Within r²SCAN ΔSCF on HSE06 geometries, an Al atom (bonded to 5 O at 1.78 to 1.95 Å; 1.9 Å into the amorphous Al2O3 from the interface) in a stack of amorphous Al2O3 on amorphous InGaZnO4 (remark: atoms' shifts narrowly missed their lab check; one small model of the interface; the frozen core made Al's shifts 12% off in test molecules) is found to have an aluminum 2p binding energy minus its average over the interior of the amorphous Al2O3 layer of -0.30 eV.
The point defect Si_Ta in rock-salt tantalum carbide (Fm-3m) was studied in RPBE (remark: not checked against measurements), where its Ω_rel equals -3.3 Å^3, its strain derivative of the formation energy under tensile biaxial strain in the (001) plane equals 106 meV/% and its strain derivative of the defect formation energy under uniaxial tension along [100] equals 45 meV/%.
An O atom (bonded to 2 Ga and 1 Zn; 3.04 Å from the defect) at an O vacancy holding one H (charge +1; as H on metal; the missing O was bonded to 1 Ga and 3 Zn; nearest metals Ga at 1.8 Å, Zn at 1.9 Å, Zn at 2.9 Å, Zn at 3.1 Å and Ga at 3.3 Å) in InGaZnO4 quenched into the amorphous state at 3 K ps⁻¹ was studied in r²SCAN (remark: such values missed their lab check; a learned potential made the glass; includes a lasting rearrangement of the glass), where its oxygen-17 quadrupolar coupling C_Q equals 5.03 MHz and its quadrupolar asymmetry parameter η_Q equals 0.68.
Within r²SCAN on r²SCAN+rVV10 geometries, an F atom (bonded to S, and to Hf of the surface) of intact adsorbed SF6 on bare m-HfO2(-111) surface (coverage 0.76 per nm²) is found to have a Bader charge on F in the ground state of -0.69 e.
the reactant complex of the gas-phase ligand exchange Rh(acac)(cod) + Zn(C2H5)2 → Rh(C2H5)(cod) + Zn(C2H5)(acac) (singlet; acac: acetylacetonate, cod: 1,5-cyclooctadiene) was studied in PBE0-D3(BJ)//ωB97X-D3(BJ) (remark: not checked against measurements), where its ΔH_298 with respect to the isolated reactants equals -37.0 kJ/mol.
Within HSE06, the point defect P_i in cristobalite-like germanium diselenide (I-42d) (remark: a lower state may be missing; the host's gap may be too narrow; this method missed its lab check) is found to have a (+1/0) CTL above the VBM of 0.86 eV, a donor ionization energy (+1/0) of 1.61 eV, an acceptor ionization energy (0/-1) of 1.13 eV and a (0/-1) CTL below the CBM of 1.35 eV.
Within r²SCAN+rVV10, a Zr atom (bonded to 4 Br, and to 2 O of the surface) of intact adsorbed ZrBr4 on α-cristobalite SiO2(101) with 4.9 Q³ silanols/nm² (coverage 0.61 per nm²) is found to have a shortest Zr–Br bond length of 2.47 angstrom, a d_max(Zr–Br) of 2.58 angstrom, a minimum adsorbate–substrate bond length d(Zr–O) of 2.33 angstrom, a longest adsorbate–surface Zr–O bond of 2.59 angstrom and a height above the topmost non-hydrogen atom of the adsorbate-free surface of 1.3 angstrom.
Within r²SCAN, Cr on In's site in bixbyite In2O3 (Ia-3) (on the 24d site with 6 O neighbours at a mean 2.19 Å) (remark: this charge state isn't settled) is found to have a distance between Cr and its nearest neighbor O in the +3 charge state of 1.74 angstrom, a displacement of Cr from the lattice site in charge state +3 of 0.17 angstrom, a distance between Cr and its nearest neighbor O in the +2 charge state of 1.78 angstrom, a displacement of Cr from the lattice site in charge state +2 of 0.09 angstrom, a distance between Cr and its nearest neighbor O in the +1 charge state of 1.91 angstrom and a displacement of Cr from the lattice site in charge state +1 of 0.02 angstrom.
Within LAK, orthorhombic Ga (gallium) (Cmcm) (remark: not checked against measurements; the lattice has imaginary phonons at 295 K in one or more functionals) is found to have a ballistic conductance per unit area across the (111) plane of 1.05 ×10¹⁵ S/m² and an orientation-averaged ballistic conductance per unit area of 1.02 ×10¹⁵ S/m².
A Cl atom (bonded to Ga of the surface) of reacted SiH2Cl2 (split into ClH2Si (on As) and Cl (on Ga)) on clean (110) surface of GaAs (coverage 0.74 per nm²) was studied in HSE06 ΔSCF on r²SCAN+rVV10 geometries (remark: not checked against measurements; other products may be lower), where its Cl 2p3/2 binding energy shift relative to Cl bonded to Si in gas-phase SiH2Cl2 equals -3.60 eV.
The reaction La* + NbF5(g) → [1 Nb in La's place, with 2 F adsorbed]* + LaF3(g) at a top La atom (originally bonded to 6 O) on bare hexagonal La2O3(0001) (1.20 nm² cell) was studied in rev-vdW-DF2//r²SCAN+rVV10 (remark: not checked against measurements), where its ΔE_conv equals -1.80 eV.
Within optB86b-vdW on r²SCAN geometries, Ag diffusion via vacancies in trigonal Ta2N (ditantalum nitride) (P-31m) (on Ta's site, paired with a vacancy of Ta) (remark: not checked against measurements) is found to have a binding energy of the solute–vacancy pair (positive values mean binding) of 0.44 eV.
Within PBEsol, monoclinic P21/c ZrO2 with 3.12% cation-site Ca doping and 1.56% of O sites vacant for charge compensation (clamped to the polar phase's (001) plane at +2% biaxial strain, in its own lowest orientation, one quasi-random Zr31CaO63 cell) (remark: not checked against measurements) is found to have an energy above the polar Pca2_1 film of -76.5 meV per formula unit.
the reaction C2H4* → CH2CH* + H* on Si-terminated ZrSi2(021) (axes c < a < b) was studied in optB88-vdW//rev-vdW-DF2 (remark: the same calculation in rev-vdW-DF2 missed its lab check; the barrier may be too low, as DFT didn't follow the whole path), where its activation energy (E_a) relative to the adsorbed reactant state equals 0.92 eV and its TS energy vs. gas-phase reactant equals -0.25 eV.
Within r²SCAN-D4//PBE0-D3(BJ), the gas-phase reaction V(OiPr)4 → V(OiPr)3 + OiPr (remark: not checked against measurements) is found to have a ΔH_diss(298 K) of the bond of 370.3 kJ/mol.
Within r²SCAN+rVV10//rev-vdW-DF2, the reaction Ru(CO)3* → Ru(CO)2* + CO* on Ru(0001) (remark: this method puts whole depositions too far uphill) is found to have a reaction energy with each species adsorbed separately of -0.18 eV.
Within HSE06 on r²SCAN geometries, a Ga atom (bonded to 4 O; 2.58 Å from the defect) at interstitial H (charge +1; as a hydroxyl; nearest metals Zn at 2.2 Å, Zn at 2.4 Å, Zn at 2.4 Å, Ga at 2.6 Å and Zn at 2.8 Å) in a-InGaZnO (In:Ga:Zn = 1:3:6) (remark: such values missed their lab check; a learned potential made the glass; includes a lasting rearrangement of the glass) is found to have a nuclear quadrupole coupling constant C_Q of ⁷¹Ga of -16.7 MHz.
Within B2GP-PLYP-D3(BJ)//ωB97X-D3(BJ), the gas-phase dissociative electron attachment e⁻ + SiH(OEt) → Si(OEt) + H⁻ (remark: not checked against measurements) is found to have a thermodynamic energy threshold E_thr at 0 K of 2.57 eV.
Within ωB97M-V/SMD//B3LYP-D4 with no outer waters, aqueous [Ta(C6H5O)(OH)4(H2O)] (octahedral, singlet, ligand bound by 1 phenolic O; ligand, in any protonation state: phenolate) is found to have a Wiberg bond order from Ta to the ligand's phenolic O of 0.71, a smallest WBI between Ta and coordinated OH⁻ of 0.83, a largest Ta–hydroxide Wiberg bond order of 0.93 and a WBI(Ta–OH₂) of 0.27.
Within optB88-vdW//rev-vdW-DF2, N adlayer on the Si-terminated C54 TiSi2(111) surface (1.36 nm² cell) (remark: not checked against measurements; the surface itself rearranges; at best metastable in rev-vdW-DF2; lies above a mixture of thinner and denser layers in rev-vdW-DF2) is found to have a mean energy of formation per adsorbate from N2(g) at 11.0 per nm² of -1.23 eV.
gaseous Hf(OEt)3 (name: triethoxohafnium) was studied in B2GP-PLYP-D3(BJ)//ωB97X-D3(BJ) (remark: not checked against measurements), where its vertical ionisation energy (VIE) equals 6.05 eV, its adiabatic ionisation potential (AIP) equals 5.75 eV, its electron affinity (vertical) equals 0.32 eV, its adiabatic electron affinity equals 0.35 eV and its vertical detachment energy (VDE) of the anion equals 0.41 eV.
the gas-phase ion-pair formation e⁻ + Si(NHtBu) → Si⁻ + NHtBu⁺ (rearranged) + e⁻ was studied in r²SCAN-D4//ωB97X-D3(BJ) (remark: not checked against measurements), where its thermodynamic energy threshold E_thr at 0 K equals 7.59 eV.
Within rev-vdW-DF2, cyclo[CH2CH2CH2CH2CH2] adsorbed on Al/Ni-terminated NiAl(110) (remark: this method missed its lab check on binding energies) is found to have a free energy of adsorption with harmonic vibrational contributions at 200 °C and 10 Pa of 0.73 eV, a free energy of adsorption with harmonic vibrational contributions at 300 °C and 10 Pa of 0.95 eV and a free energy of adsorption with harmonic vibrational contributions at 400 °C and 10 Pa of 1.17 eV.
The reaction Si-O + NH3 → Si-NH2 + H-O of one molecule with one Si-O bond in porous organosilicate glass (SiCOH) with two methyl groups to three Si (modelled as Si27C18O45H54) (at one 1.62 Å bond picked as typical, with the attacked Si bonded to 3 O and 1 C, and the leaving O to 2 Si at an angle of 141° to the bond) was studied in r²SCAN on r²SCAN+rVV10 geometries (remark: not checked against measurements; the glass is a bond-switching model), where its pre-reaction complex (PRC) formation energy from the free gas molecule and the empty glass host equals -0.17 eV.
Within transition-state theory on r²SCAN+rVV10, the reaction CHO2* + H2 → HCOOH + H* at a full inhibitor layer of HCOOH (bound by HCOOH + OH* → CHO2* + H2O; 4.5 per nm²) on amorphous Al2O3 with 7.2 OH per nm² (1.11 nm² cell, gas at 10 Pa) (remark: this method missed its lab check on layers' densities and losses; one patch of a glass that a learned potential made; the slab has a lower form) is found to have a log10 of the desorption rate constant of the gaseous product in s⁻¹ at 250 °C of 7.7 and a lg of the reactive collision probability at the surface at 250 °C of -20.0.
H2O adsorbed on a full inhibitor layer of ethanol (bound by EtOH + OH* → C2H5O* + H2O; 4.1 per nm²) on amorphous TiO2 with 4.1 OH per nm² (1.46 nm² cell, gas at 10 Pa) was studied in transition-state theory on ωB97M-V//r²SCAN+rVV10 (remark: r2SCAN+rVV10 missed its lab check on layers' densities and losses; one patch of a glass that a learned potential made), where its log10 θ_eq of the intact molecule at 250 °C, neglecting reactions equals -4.8.
Within ωB97M-V/SMD//B3LYP-D4, Ge–N bond cleavage in Ge(OH)3-NHGe(OH)3 (a cluster model of an oxidized germanium nitride surface) by HF2⁻ in aqueous solution (3 further explicit waters, etchant at 1 mol/L, an alternative to the lowest path found, associative path) (remark: this method missed its lab check) is found to have a Gibbs free energy barrier at 25 °C (largest rise from the reactants or any preceding minimum) of 28.3 kJ/mol.
Tricarbonyl(trimethylenemethane)ruthenium adsorbed on a full inhibitor layer of ethanol (bound by EtOH → C2H5O* + ½ H2; 6.7 per nm²), less one molecule per cell, on W(110) (clean surface) (1.48 nm² cell) was studied in r²SCAN+rVV10 (remark: it binds more strongly between the inhibitors; the reference layer relaxed to a lower form), where its shortest distance from the molecule's O to an inhibitor's H equals 2.59 angstrom, its precursor Ru height above the top non-hydrogen atom of the undisturbed layer equals 2.9 angstrom and its Bader net charge of the adsorbate equals -0.02 e.
Within ωB97M-V//ωB97X-D3(BJ), gaseous MoCl3(NH2) (name: amidotrichloromolybdenum) is found to have a proportion of Mo 4d character in the vertically ionised molecular orbital of 59 %, a proportion of Cl 3p character in the vertically ionised molecular orbital of 31 %, a proportion of N 2p character in the vertically ionised molecular orbital of 7 % and a √⟨r²⟩ of the orbital emptied upon vertical ionization of 1.7 angstrom.
Within r²SCAN-D4/SMD//B3LYP-D4 with no outer waters, the aqueous conversion of [Co(C2H4O7P2)(H2O)4]²⁻ (octahedral, quartet, ligand bound by 2 phosphoryl O, protonated at alcohol O) to [Co(C2H5O7P2)(OH)(H2O)]²⁻ (tetrahedral, quartet, ligand bound by 2 phosphoryl O, protonated at alcohol O and phosphoryl O) (balanced by liquid water; ligand, in any protonation state: 1-hydroxyethane-1,1-diphosphonate) (remark: not checked against measurements) is found to have a standard Gibbs free energy change at 25 °C of 10.2 kJ/mol.
a vacuum-separated Hf0.5Zr0.5O2 (101) slab containing 5 cation planes and constructed from the tetragonal structure (space group P42/nmc) (indexed on a 3.6 × 3.6 × 5.2 Å cell, Hf and Zr in alternate planes, with 1 HCl taken up on each face per 45 Å² cell) was studied in r²SCAN+rVV10 (remark: the same calculation in HSE06 missed its lab check; sensitive to the arrangement of H; the k-mesh can miss a band edge), where its ionisation energy from the bulk band edge (mean of both faces) equals 8.14 eV.
the reaction Ir(C2H4)2Cp(g) + 5/2 HCHO(g) → Ir(s) + 9/2 C2H4(g) + 5/2 CO(g) was studied in r²SCAN+rVV10//rev-vdW-DF2 (remark: this method missed its lab check, putting depositions too far uphill), where its E_elec(products) − E_elec(reactants) equals 0.99 eV, its free energy of reaction, ΔG_r, at 200 °C and a partial pressure of 1 bar for each gas equals -1.89 eV, its free energy of reaction, ΔG_r, at 300 °C and a partial pressure of 1 bar for each gas equals -2.46 eV and its free energy of reaction, ΔG_r, at 400 °C and a partial pressure of 1 bar for each gas equals -3.01 eV.